DFT results

crystal & symmetry & system & functional & remark & result & experimental value \\
\hline
Ta5N6 & #193 & under biaxial strain of +1.5% in the (10-10) plane & MACE-MPA-0 (machine-learned potential) & - & elastic strain energy 8.663 meV atom⁻¹; average in-plane normal stress (+ tensile, − compressive) 8.178 GPa & - \\
Mg2ZnO3 & #164 & under biaxial strain of +2.4% in the (0001) plane & PET-OMAD-S+D3(BJ) (machine-learned potential) & - & cell volume per atom 9.6 Å3/atom & - \\
TiTaRu2 & Fm-3m & - & r²SCAN & - & compression modulus 251 GPa & - \\
BaSrTi2O6 (BST 50/50) & #123 & under biaxial strain of +2.4% in the (100) plane & GGA-PBE & - & electron band mass 0.62 m_0 & - \\
TaNbCr4 & F-43m & - & LDA (VWN) & - & density of states within about 0.2 eV of the Fermi energy 1.112 states/eV per atom & - \\
quartz (silicon dioxide) & #154 & - & MACE-MPA-0 (machine-learned potential) & - & relative energy vs. the P6422 polymorph -3.31 meV atom⁻¹ & - \\
Ga2AlBAs4 & #6 & - & HSE06@PBE & - & calculated smallest valence-to-conduction band gap at the same k-point 1.302 eV & - \\
SnTiS2Se2 & #156 & biaxially strained by +1% in the (0001) plane, cell otherwise fixed & DFT-LDA & - & elastic strain energy 1.751 meV atom⁻¹; average in-plane normal stress (+ tensile, − compressive) 1.566 GPa & - \\
Ba2TiMoS6 & P-3m1 & - & DFT-LDA & doubtful & largest on-site spin moment 0.000 μ_B & - \\
Au2O3 (digold trioxide) & #43 & - & GGA-PBE & - & Voigt–Reuss–Hill shear modulus 40.15 GPa; aggregate Young's modulus Y (VRH) 103.7 GPa & - \\
CdI2-type tin(IV) selenide & - & - & HSE06@PBE & - & calculated electronic band gap 0.88 eV & band gap = 1.0 eV (CdI2 type (C6), indirect) \\
CdZnO2 & #8 & under biaxial strain of -1% in the (001) plane & PET-OMat-S+D3(BJ) (machine-learned potential) & - & cell volume per atom 14.1 Å3/atom & - \\